Computed values

At the WC level, layered LiNiO2 (space group R-3m) (+3.6% biaxial strain in the (0001) plane, other dimensions held) shows a net magnetization of 0.25 μB per atom.